Ta2AlC (P63/mmc), Re migration by the vacancy mechanism, on Al's site, paired with a vacancy of Al | PBEsol on r²SCAN geometries (remark: the same calculation in r2SCAN missed its lab check; diffusion in real samples may be far faster) | diffusion activation energy at the equilibrium vacancy concentration, bulk Al reference 4.33 eV
MoP (P-6m2), Pt migration by the vacancy mechanism, on P's site, paired with a vacancy of P, rich limits set by the pure elements or spontaneous vacancies, ignoring other compounds | optB86b-vdW on r²SCAN geometries (remark: the same calculation in r2SCAN missed its lab check; diffusion in real samples may be far faster) | Mo-rich activation energy for diffusion via equilibrium vacancies 3.32 eV | P-rich activation energy for diffusion via equilibrium vacancies 4.69 eV
zirconium (P6<sub>3</sub>/mmc), vacancy-mediated migration of osmium, on the Zr sublattice, in a pair with one Zr vacancy | DFT (r2SCAN) (remark: this method missed its lab check on differences between solutes) | intrinsic diffusion activation energy (equilibrium vacancies) 3.12 eV | activation energy for diffusion with a frozen-in vacancy concentration 0.83 eV
hafnium (P6<sub>3</sub>/mmc), vacancy-mediated migration of platinum, on the Hf sublattice, in a pair with one Hf vacancy | optB86b-vdW on r²SCAN geometries (remark: the same calculation in r2SCAN missed its lab check on differences between solutes) | intrinsic diffusion activation energy (equilibrium vacancies) 3.04 eV | activation energy for diffusion with a frozen-in vacancy concentration 0.72 eV
ruthenium monosilicide (Pm-3m), vacancy-mediated migration of hafnium, Ru-substitutional, in a pair with V_Ru, rich limits at Δμ<sub>i</sub> = 0 or zero vacancy formation energy, whichever is reached first, without other compounds | DFT (r2SCAN) (remark: this method missed its lab check; may not be converged with the cell's size; an upper bound; diffusion in real samples may be far faster) | Ru-rich activation energy for diffusion via equilibrium vacancies 3.95 eV | Si-rich activation energy for diffusion via equilibrium vacancies 3.68 eV
vanadium aluminum carbide (P6<sub>3</sub>/mmc), vacancy-mediated migration of tantalum, on the Al sublattice, in a pair with one Al vacancy | optB86b-vdW on r²SCAN geometries (remark: the same calculation in r2SCAN missed its lab check; diffusion in real samples may be far faster) | diffusion activation energy at the equilibrium vacancy concentration, bulk Al reference 4.04 eV
RuTi (Pm-3m), Ni migration by the vacancy mechanism, on Ti's site, paired with a vacancy of Ti, rich limits set by the pure elements or spontaneous vacancies, ignoring other compounds | DFT (r2SCAN) (remark: this method missed its lab check; an upper bound; diffusion in real samples may be far faster) | Ru-rich activation energy for diffusion via equilibrium vacancies 5.00 eV | Ti-rich activation energy for diffusion via equilibrium vacancies 6.70 eV
titanium monosilicide (Pnma), vacancy-mediated migration of iridium, substituting for Si, with an Si vacancy partner, cell setting b < c < a, rich conditions bounded by the elemental phases or by spontaneous vacancy formation, other compounds neglected | PBEsol on r²SCAN geometries (remark: the same calculation in r2SCAN missed its lab check; an upper bound; diffusion in real samples may be far faster) | Ti-rich activation energy for diffusion via equilibrium vacancies 3.61 eV | Si-rich activation energy for diffusion via equilibrium vacancies 5.32 eV